crystal & space group & functional & result \\
\hline
Tl3Tb2DySe6 & C2/m & r2SCAN+rVV10 & shortest Dy–Se bond length 2.86 Å; shortest Tb–Se bond length 2.87 Å; shortest Tl–Se bond length 3.28 Å \\
Ti-V compound Ti$_{3}$V & Fm$\bar{3}$m & r2SCAN & nearest-neighbour Ti–Ti distance 2.80 Å; shortest Ti–V bond length 2.80 Å \\
Mo-Ru-Al compound Mo$_{2}$RuAl & Immm & r2SCAN & nearest-neighbour Mo–Mo distance 2.61 Å; shortest Ru–Al bond length 2.61 Å \\
Sr-Mg-Cu compound SrMg$_{3}$Cu & P2$_{1}$/m & r2SCAN & shortest Mg–Cu bond length 2.73 Å; shortest Sr–Cu bond length 3.10 Å \\
C$_{11}$H$_{7}$ClFN$_{3}$O & P$\bar{1}$ & r2SCAN+rVV10 & nearest-neighbour C–C distance 1.38 Å; shortest C–Cl bond length 1.73 Å \\
Ag-Ga-Al compound Ag$_{5}$Ga$_{2}$Al$_{2}$ & C2/m & r2SCAN & shortest Ag–Ga bond length 2.69 Å; shortest Ag–Al bond length 2.72 Å \\
Cd$_{2}$PoSe & P$\bar{4}$m2 & r2SCAN+rVV10 & shortest Cd–Se bond length 2.68 Å; shortest Cd–Po bond length 2.87 Å \\
La-Y-Mg compound LaY$_{2}$Mg$_{2}$ & Cmcm & r2SCAN & shortest Y–Mg bond length 3.27 Å; shortest La–Mg bond length 3.40 Å \\
GdInPo$_{2}$ & R$\bar{3}$m & r2SCAN+rVV10 & shortest Gd–Po bond length 3.20 Å; shortest In–Po bond length 3.42 Å \\
Ac4Mg3Cd & P4/mmm & r2SCAN & shortest Ac–Cd bond length 3.54 Å; shortest Ac–Mg bond length 3.55 Å \\
C$_{15}$H$_{15}$AsMoO$_{3}$Si & P$\bar{1}$ & r2SCAN+rVV10 & shortest H–C bond length 1.08 Å; shortest C–O bond length 1.16 Å; nearest-neighbour C–C distance 1.37 Å; shortest Si–C bond length 1.86 Å; shortest C–As bond length 1.88 Å; shortest Mo–C bond length 1.93 Å \\
Ni-Ru-Ir-Al compound NiRu$_{2}$IrAl$_{4}$ & R$\bar{3}$m & r2SCAN & shortest Ru–Al bond length 2.50 Å; shortest Ni–Al bond length 2.54 Å; shortest Ir–Al bond length 2.56 Å \\